Calculated properties

At the r2SCAN level, cubic CaF$_2$ (space group #225) (CaF2 prototype, tensile axis ∥ [100], all other σ$_{ij}$ = 0) shows a lowest normal-mode frequency of a small supercell at tensile strain ε = 10% (centre-of-mass translations omitted, negative for an unstable mode) of 0.77 THz.